Calculated properties

With r²SCAN, we obtain for Ga2O3 in C2/m (β-Ga2O3 structure, b < c < a, β = 104°, (100)[011] shear, other stress components relaxed) a Ga-O bond length (most elongated bond of this type) under a shear strain of 0% of 2.016 Å, a Ga-O bond length (most elongated bond of this type) under a shear strain of 1.4% of 2.016 Å, a Ga-O bond length (most elongated bond of this type) under a shear strain of 3.5% of 2.017 Å, a Ga-O bond length (most elongated bond of this type) under a shear strain of 7% of 2.024 Å, a Ga-O bond length (most elongated bond of this type) under a shear strain of 10.5% of 2.038 Å and a Ga-O bond length (most elongated bond of this type) under a shear strain of 14% of 2.063 Å.